DFT results

low-density amorphous structure of InGaZnO4 at 4.75 grams per cubic centimetre, O atom (neighbours Zn at 2.08 Å (which has 4 O), In at 2.08 Å (5 O), In at 2.12 Å (4 O), Ga at 2.12 Å (5 O)), pristine, quenched model 6
functional: LAK ΔSCF on r2SCAN geometries
remark: not checked against measurements; a learned potential made the glass
O 1s binding energy relative to the average for oxygen in the defect-free film: 0.03 eV